At the LDA (VWN) level, BaCaRuAlO6 in #216 (remark: not the ground state; doubtful: it includes the strain energy of another functional's geometry) shows a ΔE_mix vs. Fm-3m Ba2RuAlO6 and Fm-3m Ca2RuAlO6 of 23.67 meV/atom.